Calculated properties

Ru in P6_3/mmc, P interstitial (P(i)), in equilibrium with P2 at 1 bar, compound phases excluded by r2SCAN+rVV10 on rescaled r2SCAN geometries (remark: not checked against measurements; the small cell strains the interstitial, raising its energy) -> log10 of the solubility in P atoms per host atom (100 °C) -37.5, log10 of the solubility in P atoms per host atom (400 °C) -23.1, log10 of the solubility in P atoms per host atom (800 °C) -16.4